First-principles data

According to r2SCAN + Boltzmann transport with a constant mean free path, Lu4Rh7Ge6 (Im-3m, No. 229) (r2SCAN structure) (remark: not checked against measurements) has an orbital contribution to the transverse MR ratio (3-axis avg., B·λ = 100 T·nm) of 2.7 %, an orbital contribution to the transverse MR ratio (3-axis avg., B·λ = 1000 T·nm) of 60 %, an orbital contribution to the longitudinal magnetoresistance at Bλ = 100 T nm, averaged over x, y and z of 1.3 % and an orbital contribution to the longitudinal magnetoresistance at Bλ = 1000 T nm, averaged over x, y and z of 19 %. According to ωB97M-V//ωB97X-D3(BJ), the gas-phase dissociation Ti(tBu)Cl3⁻ → Ti(tBu)Cl2 + Cl⁻ (remark: not checked against measurements) has a dissociation energy D_0 of 2.94 eV. According to r²SCAN, an O atom (bonded to 2 In and 2 Zn; to 2 In and 1 Zn without the defect; 3.08 Å from the defect) at interstitial H (charge +1; as a hydroxyl; nearest metals Zn at 2.4 Å, Zn at 2.6 Å, In at 2.7 Å, Ga at 3.0 Å and In at 3.0 Å) in amorphous InGaZnO4 quenched at 270 K/ps (remark: such values missed their lab check; a learned potential made the glass; includes a lasting rearrangement of the glass) has a NQCC C_Q for ¹⁷O of 4.04 MHz and an EFG tensor asymmetry of 0.61. At the harmonic transition-state theory on RPBE//rev-vdW-DF2 level, the dissociation step C2_ads → 2 C_ads on Rh(211) shows a log10 of the forward rate constant in s⁻¹ at 200 °C of -1.4, a log10 of the forward rate constant in s⁻¹ at 300 °C of 1.2, a log10 of the forward rate constant in s⁻¹ at 400 °C of 3.0 and a log10 of the reverse rate coefficient in s⁻¹ per surface site at 300 °C, for unit coverages of the reacting species of -3.4. According to transition-state theory on optB88-vdW//r2SCAN+rVV10, the reaction HfCp(NMe2)3 → Hf(C5H5)(NMe2)2* + NMe2* (HfCp(NMe2)3 = (cyclopentadienyl)tris(dimethylamido)hafnium) at a full inhibitor layer of butanal (bound by butanal → C4H7O* + ½ H2; 4.0 per nm²) on clean tungsten (110) surface (1.48 nm² cell, gas at 10 Pa) (remark: not checked against measurements; from a constrained structure, not a true saddle; the final products' energy is unknown; the inhibitors move aside, over an unknown barrier; with estimated vibrations) has a log10 of the net turnover frequency in s⁻¹ at 150 °C, neglecting competing reactions of -41.2, a log10 of the net turnover frequency in s⁻¹ at 250 °C, neglecting competing reactions of -34.7 and a log10 of the net turnover frequency in s⁻¹ at 350 °C, neglecting competing reactions of -30.3. According to r2SCAN+rVV10, a t-ZrO2 (001) slab in vacuum (P42/nmc, 6 cation layers) (indexed on a 3.6 × 3.6 × 5.2 Å cell, with 3 H2O taken up on each face per 26 Å² cell) (remark: not checked against measurements; the film left that phase as it relaxed, and what it became depends on the search; some molecules are loosely bound and turn easily; sensitive to the arrangement of H) has a mean M–(μ_2-O) bond distance on the face with the higher vacuum energy level of 2.01 Å, an average Bader charge of 2-fold cation-coordinated oxygen at the higher-vacuum-level surface of -1.28 e, a mean M–(μ_3-O) bond distance on the face with the higher vacuum energy level of 2.09 Å, an average Bader charge of 3-fold cation-coordinated oxygen at the higher-vacuum-level surface of -1.32 e, a ⟨d(OH–cation)⟩ for OH shared by 2 cations (higher-vacuum-level surface) of 2.20 Å and a mean q_Bader of OH bound to 2 cations (face with higher E_vac) of -0.70 e. According to rev-vdW-DF2, the band of the twist of SiH2 bonded to C and Si (mixed with the rock of CH3 bonded to Si; bend of SiH bonded to three Si; one mode per cell) at the reacting site after the step SiH3CH3(g) → SiH2CH3* + H* (at two bonded surface atoms (bare Si and bare Si)) on otherwise H-covered Si(110) (1.3 nm² cell) (remark: not checked against measurements; the product may have lower forms) has an IR intensity per cell from the dynamic dipole normal to the surface of 1.2 km/mol. At the r²SCAN level, an O atom (bonded to 2 In and 1 Ga; 2.96 Å from the defect) at an O vacancy (charge 0; the missing O was bonded to 4 In; nearest metals In at 1.9 Å, In at 2.1 Å, In at 2.2 Å, Ga at 3.3 Å and In at 3.6 Å) in amorphous In-Ga-O with In:Ga = 1:2 (remark: such values missed their lab check; a learned potential made the glass) shows a NQCC C_Q for ¹⁷O of 3.90 MHz and an EFG tensor asymmetry of 0.65. According to transition-state theory on HSE06-D3(BJ)//r2SCAN+rVV10, the etch step (*O)2SiF2 + HF(g) → (*O)SiF3 + *OH (HF breaking the Si-O back bond; once the site has reacted with 1 HF) on fluorine-covered α-cristobalite SiO2(101) at 4.9 F atoms/nm² (1.63 nm² cell) (remark: r2SCAN+rVV10 missed its lab check on barriers) has a log10 of the forward rate per vacant site (s⁻¹) from the gas at a reactant partial pressure of 1 Torr and 25 °C of -14.0, a log10 of the forward rate per vacant site (s⁻¹) from the gas at a reactant partial pressure of 1 Torr and 250 °C of -7.0, a log10 of the forward rate per vacant site (s⁻¹) from the gas at a reactant partial pressure of 1 Torr and 600 °C of -3.3 and a decadic logarithm of the barrier-crossing rate constant in s⁻¹ from the adsorbed state at 25 °C of -6.9. At the LAK + Landauer transport level, S substituting for Al at the (211) twin boundary in θ-CuAl2 (1.36 solute atoms per nm²) (remark: the same calculation in r2SCAN missed its lab check on pure metals' clean boundaries; may include another fault beside the boundary; may not be converged) shows a ΔRA relative to the clean boundary of 0.154 fΩ m², an area-normalized resistance of 1.10 fΩ m², a ⟨R⟩, average electron reflection probability of 50.7 % and a Landauer–Büttiker conductance per unit area of 0.4602 ×10¹⁵ S/m². At the HSE06//r2SCAN+rVV10 level, initially clean amorphous HfO2 with 7.5 O atoms per nm² each replaced by 2 Cl (1.20 nm² cell) (remark: a rebuilt layer, which a real surface needn't reach; one patch of a glass that a learned potential made; the slab may be too thin) shows a shift of the vacuum level from the unmodified surface, relative to the potential deep in the slab of 2.10 eV. At the a collision-limit estimate on r2SCAN-D4//PBE0-D3(BJ) level, the gas-phase reaction AsCl2 → AsCl + Cl (remark: not checked against measurements) shows a log10 of an upper bound on the high-pressure rate constant in s⁻¹ at 200 °C of -19.1, a log10 of an upper bound on the high-pressure rate constant in s⁻¹ at 300 °C of -13.0 and a log10 of an upper bound on the high-pressure rate constant in s⁻¹ at 400 °C of -8.8.